Simulation summary

| Compound | Case | Method | Remark | Transition-state Ru–C bond length for the bond being broken [Å] | abs(ν_imag) at the TS, rigid slab [1/cm] | net QTAIM charge on the adsorbate in the transition state [e] | ZPE correction to Ea,fwd [eV] |
|---|---|---|---|---|---|---|---|
| reaction Ru(dmbd)* → Ru* + dmbd* on Ru(0001) | dmbd: 2,3-dimethylbutadiene | rev-vdW-DF2 | DFT didn't follow the whole path | 2.98 | 49 | -0.51 | -0.11 |